compound  symmetry  system  method  remark  result
Ta2HfC  Cmmm  under uniaxial strain of +3% in the [100] direction, other dimensions fixed  PBEsol  -  density of electronic states g(E) within roughly 0.2 eV on either side of the Fermi level 0.529 states/eV per atom; ⟨v_F⟩ 4.055 10⁵ m/s; energy relative to the unstrained structure 15.20 meV/atom; applied uniaxial stress (σ > 0 for tension) 10.17 GPa
Cu3PSe4  Pmn21  -  r²SCAN  -  formation energy -0.21 eV atom⁻¹
Pt5Lu2Si2  P4/mmm  -  r²SCAN  -  frequency of the lowest Γ-point optical mode (negative values denote imaginary frequencies) 70.64 cm^-1
Ir3Fe2  C2/m  ↑↑↓ spin order  r²SCAN  doubtful  energy relative to the FM-initialized state 49.82 meV per Fe atom
SnGeSeTe  Pmmm  -  LDA  doubtful: it includes the strain energy of another functional's geometry  formation energy -0.18 eV atom⁻¹
InSm3O  Pm-3m  -  r²SCAN  -  density of electronic states g(E) within roughly 0.2 eV on either side of the Fermi level 2.972 states/eV per atom; spin polarisation of the electronic states near the Fermi level 74.90 %; highest spin magnetic moment among all atomic sites 5.415 Bohr magnetons
Sn2Cd3SeTe4  Imm2  -  r²SCAN  -  formation energy -0.38 eV atom⁻¹
Al2Ga3N4Sb  Cm  -  v2-sregTM  -  calculated energy band gap 0.00 eV
Sn3HfS7Se  R3m  ε_biax = -2.4% in the (0001) plane, all other strains zero  MACE-MPA-0 (machine-learned potential)  -  energy relative to the unstrained structure 8.989 meV/atom; average in-plane stress (σ_xx + σ_yy)/2 (tensile > 0) -2.651 GPa
CuAgBr6  P312  -  r²SCAN  -  formation energy -0.24 eV atom⁻¹
Co4Mn3  I4mm  -  r²SCAN  -  formation energy -0.10 eV atom⁻¹
Sc2AsS  R-3m  -  HSE06  -  density of electronic states g(E) within roughly 0.2 eV on either side of the Fermi level 0.299 states/eV per atom; ⟨v_F⟩ 7.604 10⁵ m/s
Ru3In2B2  Cmmm  -  HSE06  -  mean atomic volume 13.0 Å³ per atom
Ni3Cu3Mo2  P-6m2  -  PBEsol  -  density of electronic states g(E) within roughly 0.2 eV on either side of the Fermi level 1.293 states/eV per atom
In2Sn2Te5  P-3m1  P-3m1 ordered phase, 0% dissimilar pairs  HSE06  doubtful: it includes the strain energy of another functional's geometry  formation energy -0.30 eV atom⁻¹
TaBiBa2O6  R-3  -  EV93  -  50th-percentile optical transition energy 6.789 eV
CuCrTe2  R-3m  at 8 GPa  PBEsol  -  density of electronic states g(E) within roughly 0.2 eV on either side of the Fermi level 0.433 states/eV per atom; ⟨v_F⟩ 4.506 10⁵ m/s; spin polarisation of the electronic states near the Fermi level -17.68 %; highest spin magnetic moment among all atomic sites 2.173 Bohr magnetons
SnGaKS4  I-4  -  SevenNet-l3i5 (machine-learned potential)  -  G_H 8.30 GPa; isotropic Young's modulus in the Voigt–Reuss–Hill (VRH) scheme 21.58 GPa; elastic constant C11 37.11 GPa; elastic constant C12 11.90 GPa; elastic constant C13 12.87 GPa; elastic constant C33 20.01 GPa
Cd3MgS2Se2  R3m  -  PBEsol+D3(BJ)  -  frequency of the lowest Γ-point optical mode (negative values denote imaginary frequencies) 25.61 cm^-1
GeSi6C7  Imm2  -  HSE06  -  calculated direct band gap 2.174 eV
AlGa2B2P5  R3m  -  PET-MAD-S 1.6 (machine-learned potential)  -  formation energy -0.32 eV atom⁻¹
AlCu9NiCo  P3m1  -  HSE06  -  density of electronic states g(E) within roughly 0.4 eV on either side of the Fermi level 0.257 states/eV per atom; spin polarisation of the electronic states near the Fermi level -0.71 %; highest spin magnetic moment among all atomic sites 1.989 Bohr magnetons
C10H6O2  P-1  at 0.5 GPa  SevenNet-l3i5+D3(BJ) (machine-learned potential)  -  mean atomic volume 10.0 Å³ per atom
ZrNb3Si2  Fmm2  -  SOGGA11  -  calculated energy band gap 0.00 eV
InNiPtMg  F-43m  under 8 GPa pressure  HSE06  -  density of electronic states g(E) within roughly 0.2 eV on either side of the Fermi level 0.349 states/eV per atom; ⟨v_F⟩ 9.696 10⁵ m/s
In2Au2Cu  P-3m1  -  PBEsol  -  formation energy -0.15 eV atom⁻¹
Al8Cu  I4/mmm  (001)-plane biaxial strain: -1%  PBEsol  -  mean atomic volume 15.3 Å³ per atom
NbSr4Sb3O14  Cm  ε_biax = +2% in the (001) plane, all other strains zero  PBEsol  -  average nearest-neighbour interatomic distance 2.065 angstrom; minimum distance from O to its nearest neighbors 1.901 angstrom; longest O bond length in the first coordination shell 2.136 angstrom
Au6In2Ge  C2/m  -  SevenNet-l3i5 (machine-learned potential)  -  mean atomic volume 19.6 Å³ per atom
KAu2PSe4  I222  -  rSCAN  doubtful: it includes the strain energy of another functional's geometry  formation energy -0.41 eV atom⁻¹
Sn4Te3SeH4I4  R3m  -  r²SCAN+rVV10  -  ρ_calc 5.561 g/cc; average nearest-neighbour interatomic distance 2.491 angstrom; lattice parameter a 7.691 angstrom; lattice parameter c 25.33 angstrom; mean Sn-site bond distance (CN = 3) 2.345 angstrom
PbSr2S3  Immm  -  PBEsol  -  mean atomic volume 26.3 Å³ per atom